Simulation summary

hybrid DFT (HSE06) run on BiO₈Sb₃ (No. 5), +3% (001) biaxial strain finished: calculated minimum direct band gap = 3.567 eV
B3PW91 run on antimonselite (antimony(III) selenide) finished: calculated minimum direct band gap = 1.982 eV; vs observed: smallest direct gap 1.17 eV (orthorhombic, 298 K)